Calculated properties

Q: What does optB88-vdW give for Ag2Zn in I4/mmm (+1.2% biaxial strain in the (100) plane) (remark: doubtful: the differences between the cells may be largely numerical noise or rounding; without LO-TO splitting)?
A: The top zone-centre optical mode is 165 cm-1.

Q: What does PET-OMat-S (machine-learned potential) give for NiAs-type PtSn (remark: without LO-TO splitting)?
A: The top zone-centre optical mode is 180 cm-1.

Q: What does r2SCAN give for Co₃PtGeSi₃ in R3 (remark: without LO-TO splitting)?
A: The top zone-centre optical mode is 388 cm-1.

Task: estimate the r2SCAN result for calcium pyroniobate (Ca₂Nb₂O₇) in Cmc2₁ (remark: without LO-TO splitting).
Answer: top zone-centre optical mode 887 cm-1

Q: What does CHGNet 0.3.0 (machine-learned potential) give for L12 TiIr₃ (pressurized to 20 GPa) (remark: without LO-TO splitting)?
A: The top zone-centre optical mode is 185 cm-1.

Q: What does PBEsol give for Ru₂RhAg in Pmmm (remark: without LO-TO splitting)?
A: The top zone-centre optical mode is 217 cm-1.

Q: What does PET-OMat-S (machine-learned potential) give for V₅Cr in P4/mmm (remark: without LO-TO splitting)?
A: The top zone-centre optical mode is 283 cm-1.

Q: What does rVV10 give for TlCdFCl₂ in P2₁/m (remark: without LO-TO splitting)?
A: The top zone-centre optical mode is 337 cm-1.

Q: What does HSE06 give for Au₃Pd₂ in Immm (remark: without LO-TO splitting)?
A: The top zone-centre optical mode is 171 cm-1.

Q: What does PBEsol give for Mg₃Hf₃NiPd₅ in Cmm2 (pressurized to 8 GPa) (remark: without LO-TO splitting)?
A: The top zone-centre optical mode is 307 cm-1.

Q: What does MACE-MPA-0 (machine-learned potential) give for Lu3ScS8 in P1 (remark: without LO-TO splitting)?
A: The top zone-centre optical mode is 483 cm-1.

Q: What does CHGNet 0.3.0 (machine-learned potential) give for Ti₃Co₂Ir₃ in P6̄2m (uniaxial strain ∥ [0001]: -1.2%) (remark: without LO-TO splitting)?
A: The top zone-centre optical mode is 229 cm-1.

Task: estimate the PBEsol result for GaB₂P₃ in P3m1 (remark: without LO-TO splitting).
Answer: top zone-centre optical mode 752 cm-1

Task: estimate the r2SCAN result for PbSi₂CGe₂ in Imm2 (remark: without LO-TO splitting).
Answer: top zone-centre optical mode 924 cm-1

Task: estimate the MACE-MPA-0 (machine-learned potential) result for MgMnNi₄Au₂N₂ in I4/mmm (remark: not the ground state; without LO-TO splitting).
Answer: top zone-centre optical mode 530 cm-1

Q: What does PBEsol give for CsNaO in P4/nmm (remark: without LO-TO splitting)?
A: The top zone-centre optical mode is 321 cm-1.